DFT results

Formula & Space group & Case & Method & Result \\
\hline
KInSnTe$_4$ & #40 & temperature: 300 & Boltzmann equation in PET-MAD, on a structure that the potential relaxed and DFT didn't & average κ$_L$ at 300 K (MLIP, BTE) 0.88 W/(m K); highest principal lattice thermal conductivity at 300 K from the Peierls–Boltzmann equation with a machine-learned force field 1.86 W/(m K); min. principal κ$_L$ (300 K, BTE, MLIP) 0.37 W/(m K); anisotropy factor κ$_{lat}$(max)/κ$_{lat}$(min) at T = 300 K from the BTE with MLIP force constants 5.04; average isotopically pure lattice thermal conductivity at 300 K (BTE, machine-learning potential) 0.89 W/(m K); MLIP-BTE average phonon linewidth normalized by frequency at 300 K 4.1 % \\
Mo$_4$O$_{11}$Br$_2$ & #5 & - & r²SCAN+rVV10 & ΔE$_f$ -1.88 eV per atom \\
LiSbSe$_2$ & #164 & - & r²SCAN+D4 & mass per unit volume 5.21 g/cm³; energy relative to competing phases 22 meV/atom \\
K$_3$TaTe$_2$Se$_2$ & #42 & - & r²SCAN+rVV10 & mass per unit volume 4.20 g/cm³; energy relative to competing phases 3 meV/atom; E$_{coh}$ per atom 3.81 eV per atom \\
K$_2$PtBi$_2$ & #63 & - & r²SCAN+rVV10 & width of the photon-energy interval showing hyperbolic behaviour 0.09 eV; C* value in CIELAB colour space 7; L* 57; CIELAB red–green component -1; CIELAB b* -7; minimum plasma energy over polarizations 2.91 eV \\
SrCdSn & #62 & - & r2SCAN meta-GGA & solar absorptance of a flat surface 47 %; localized surface plasmon resonance quality factor −ε$_1$/ε$_2$ at 300 nm 0.75; reflectance at 300 nm 57 %; light transmittance τ$_v$ of a layer of thickness 10 nm under daylight illumination 14 % \\
Zn$_2$Ti$_3$O$_8$ & #12 & - & r2SCAN meta-GGA & magnetic moment per atom 0.00 μB per atom \\
TaVH$_3$ & #129 & compare: mixture & PBEsol against the same mixture & formation energy with respect to competing phases (PBEsol) 14 meV/atom \\